DFT results

With Boltzmann equation in r²SCAN, we obtain for GdTa<sub>7</sub>O<sub>19</sub> (No. 188) (remark: without scattering by spins) a mean lattice thermal conductivity in r2SCAN at 300 K of 2.49 W/(m K).